Simulation summary

According to r²SCAN + spin-orbit coupling, tetragonal CoCrTi2 in P4/mmm, no. 123 has a μ_orb of Ti (spins ∥ c) of -0.012 μ_B, a μ_orb of Cr (spins ∥ c) of -0.005 μ_B and a μ_orb of Cr (spins ∥ a) of -0.006 μ_B.
At the HSE06 + spin-orbit coupling level, p-type carriers in monoclinic C4H10CuIN2 in C2/m, no. 12 shows a (S²σ/τ)_max at T = 300 K of 10 ×10¹⁰ W/(m K² s), a (S²σ/τ)_max at T = 600 K of 12 ×10¹⁰ W/(m K² s) and a (S²σ/τ)_max at T = 900 K of 11 ×10¹⁰ W/(m K² s).
According to r²SCAN + spin-orbit coupling, orthorhombic Ca2CoIrN2 in Pmmm, no. 47 has a magnetocrystalline anisotropy energy per unit volume of 0.71 MJ/m³ and an E_MCA of 0.42 meV per magnetic atom.
At the r²SCAN+rVV10 with HSE06 band edges level, a substitutional gallium impurity at the germanium site in rhombohedral ordered Sn0.125Ge0.875Te in R3m, no. 160 (site 9b at 0.17 0.83 0.33) shows an acceptor ionization energy (0/-1) of 0.00 eV and a transition level ε(0/-1) measured down from the CBM of 0.55 eV.
At the r²SCAN+rVV10 level, the 197Au Mössbauer parameters of orthorhombic AuSeSrTe2Y in Cmcm, no. 63 shows a ΔEQ(Au) of -0.62 mm/s, a gold electric field gradient (Vzz) of -5.39 ×10²¹ V/m² and an asymmetry parameter of the electric field gradient at Au of 0.71.
According to r²SCAN + spin-orbit coupling, monoclinic FeGaLi2O4 in P2/m, no. 10 has a magnetocrystalline anisotropy energy per unit volume of 0.22 MJ/m³ and an E_MCA of 0.10 meV per magnetic atom.
According to r²SCAN+rVV10 with HSE06 band edges, R-3m GeSb2Te4(0001) on Fm-3m PrN(100) (remark: 4f levels left out; this method missed its lab check) has a ΔEv (film relative to the substrate) of 0.23 eV and a ΔEc (film relative to the substrate) of -0.08 eV.
At the r2SCAN level, orthorhombic Au3Ca8Pt2 in Cmmm, no. 65 shows a platinum electric field gradient (Vzz) of -4.73 ×10²¹ V/m² and an asymmetry parameter of the electric field gradient at Pt of 0.08.
According to r2SCAN, Sc2HfFe in Cmcm has a paramagnetic Curie–Weiss temperature of 2.1 K and a maximum magnon velocity of 80 km s⁻¹.
According to r²SCAN+rVV10, orthorhombic AsBa4S2 in Cmcm, no. 63 has a net magnetic moment μ of 0.00 μB per atom.
According to r2SCAN, orthorhombic PtRu3Y4 in Pmmm, no. 47 has a platinum electric field gradient (Vzz) of 18.1 ×10²¹ V/m² and an asymmetry parameter of the electric field gradient at Pt of 0.03.
At the r2SCAN level, triclinic Ag2GeNiS4 in P1, no. 1 shows a highest nuclear quadrupole resonance frequency of germanium of 0.578 MHz.
Experimentally, LaCuOS (P4/nmm) has a band gap of 3.1 eV (ZrCuSiAs type, direct). At the G0W0 from r²SCAN, plus r²SCAN's shift by spin-orbit coupling level, LaCuOS in P4/nmm (on the r2SCAN structure) shows a theoretical bandgap of 3.09 eV.
At the r²SCAN with HSE06 band edges level, a substitutional chlorine impurity at the oxygen site in barium tetragermanate-type BaO9Si4 in P321, no. 150 (site 6g at 0.11 0.79 0.33, in the growth that favours it most) (remark: further charges may be stable) shows a defect formation energy at the valence band maximum (q = +1) of -0.88 eV.
According to r²SCAN shifted to the HSE06 gap, tetragonal Ba2H5Ir in I4mm, no. 107 has a direct-transition absorption coefficient α(589 nm) of 14 per μm.
According to r²SCAN with HSE06 band edges, a substitutional tungsten impurity at the tantalum site in rhombohedral Ba3NaO6Ta in R-3c, no. 167 (in the growth that favours it most) has a defect formation energy at mid-gap of -1.14 eV.
According to HSE06 + spin-orbit coupling, holes in MnAlSi in Pnma has a (S²σ/τ)_max at T = 300 K of 14 ×10¹⁰ W/(m K² s), a (S²σ/τ)_max at T = 600 K of 33 ×10¹⁰ W/(m K² s) and a (S²σ/τ)_max at T = 900 K of 48 ×10¹⁰ W/(m K² s).
According to HSE06, a defect pair of a substitutional fluorine impurity at the oxygen site and a substitutional phosphorus impurity at the germanium site in quartz-type GeO2 has a M_tot (q = +2) of 0 μ_B.
At the r2SCAN level, 6H-Ba3InIr2O9 shows an absolute value of eQV_zz/h at the iridium nucleus of 634 MHz and a highest nuclear quadrupole resonance frequency of iridium of 317 MHz.
At the r²SCAN + spin-orbit coupling level, tetragonal Al5MnRh4 in P4/mmm, no. 123 shows a magnetocrystalline anisotropy energy per unit volume of 0.46 MJ/m³, an E_MCA of 0.38 meV per magnetic atom, an anisotropy field of 4.7 T, a magnetic hardness parameter of 3.06 and a theoretical maximum energy product of 12 kJ/m³.
At the r²SCAN+rVV10 with HSE06 band edges level, a film of triclinic CaGe2O5(010) on tetragonal bismuth oxybromide (001) (remark: this method missed its lab check) shows a ΔEc (film relative to the substrate) of 0.42 eV.
At the r2SCAN level, the 193Ir Mössbauer spectrum of Sc8Ni2Ir in C2/m shows a ΔEQ(Ir) of 2.29 mm/s, an iridium electric field gradient (Vzz) of 14.0 ×10²¹ V/m² and an asymmetry parameter of the electric field gradient at Ir of 0.61.
At the r2SCAN level, FrFe2F6 in I41/amd shows a Néel temperature TN of 109 K, a mean-field ordering temperature of 180 K, a paramagnetic Curie–Weiss temperature of -220 K, a magnon bandwidth W of 23 meV, a maximum magnon velocity of 9.5 km s⁻¹ and a minimum magnon velocity v_min of 6.4 km s⁻¹.
At the r²SCAN with HSE06 band edges level, a substitutional iron impurity at the magnesium site in clinopyroxene GeMgO3 in C2/c, no. 15 (site 4e at 0 0.09 0.25) shows a no. of unpaired e⁻ (charge +2) of 4.
According to r²SCAN+rVV10, BaPtAuSb2 in P21/m has a gold electric field gradient (Vzz) of -5.50 ×10²¹ V/m², an asymmetry parameter of the electric field gradient at Au of 0.74, an absolute value of eQV_zz/h at the gold nucleus of 72.7 MHz and a highest nuclear quadrupole resonance frequency of gold of 39.5 MHz.
According to r²SCAN+rVV10, I41md NbP(001) on I41/amd Mg2NF(001) (remark: this method failed a lab check: work of separation) has a work of separation W_sep of 0.61 J m⁻².
At the r²SCAN+U+rVV10 level, triclinic C10H16Eu2Mo4N2O22 in P1, no. 1 shows an average volume per atom of 10.2 Å³/atom.
According to r2SCAN, Y4IrSeS2 in P2/m has an iridium electric field gradient (Vzz) of -12.7 ×10²¹ V/m², an asymmetry parameter of the electric field gradient at Ir of 0.06, an absolute value of eQV_zz/h at the iridium nucleus of 250 MHz and a highest nuclear quadrupole resonance frequency of iridium of 125 MHz.
According to r²SCAN+rVV10, Rb2AgHgBr5 in Cmc21 has a mercury electric field gradient (Vzz) of -5.27 ×10²¹ V/m², an asymmetry parameter of the electric field gradient at Hg of 0.14, an absolute value of eQV_zz/h at the mercury nucleus of 49.3 MHz and a highest nuclear quadrupole resonance frequency of mercury of 24.8 MHz.
At the r2SCAN level, the 193Ir Mössbauer parameters of orthorhombic Au2Ca5Ir in Pbam, no. 55 shows a ΔEQ(Ir) of -2.29 mm/s, an iridium electric field gradient (Vzz) of -14.7 ×10²¹ V/m² and an asymmetry parameter of the electric field gradient at Ir of 0.26.
According to r2SCAN, tetragonal Al2Fe2IrMn2Pt in P-4m2, no. 115 has an absolute value of eQV_zz/h at the iridium nucleus of 184 MHz, a highest nuclear quadrupole resonance frequency of iridium of 105 MHz, a platinum electric field gradient (Vzz) of -10.5 ×10²¹ V/m² and an asymmetry parameter of the electric field gradient at Pt of 0.76.
At the r2SCAN level, monoclinic IrNaNd2O6 in P2_1/c, no. 14 shows an absolute value of eQV_zz/h at the iridium nucleus of 552 MHz and a highest nuclear quadrupole resonance frequency of iridium of 277 MHz.